Computed values

Within r²SCAN on r²SCAN+rVV10 geometries, a Mg atom (in C5H5Mg; bonded to 2 C, and to 3 N of the surface) of the adsorbed product of the step N-H* + MgCp2 → N-Mg(C5H5)* + CpH on NH2/NH-terminated β-Si3N4(0001) with 6.0 NH2 nm⁻² and 6.0 NH nm⁻² (adsorption density 0.67 nm⁻²) (remark: the product may have lower forms) is found to have a Bader charge of Mg (ground state) of 1.65 e, a Bader charge of Mg (with the core hole, counting its charge) of 2.05 e and an adsorbate's gain of Bader electrons with the core hole (which overstates the charge transfer) of 0.32. Within r2SCAN meta-GGA, Al on Mg's site in MgO (space group Fm-3m) (charge +1, atom: Mg with 6 O at 2.09 to 2.26 Å, 4.2 Å from the defect) is found to have a Bader charge of Mg (ground state) of 1.67 e and a change in the Bader charge of Mg (from the perfect crystal) of 0.00 e. Within r²SCAN+rVV10, one Mg atom on free-standing monolayer h-BN with a Stone-Wales defect (where it lands from below) (remark: the atom heals the defect) is found to have a Bader charge of Mg of 0.20 e, a Hirshfeld moment of Mg of 0.00 μB, a net spin moment of 0 μB and a shortest Mg-B distance of 2.98 Å. Mg incorporated on the Ru sublattice in RuAl (space group Pm-3m) was studied in r2SCAN meta-GGA, where its Bader charge of Mg equals 1.57 e, its magnetic moment of Mg equals 0.0 μB, its relaxation volume equals 5.6 Å³, its shortest Mg-Al distance equals 2.73 Å and its shortest Mg-Ru distance equals 2.91 Å.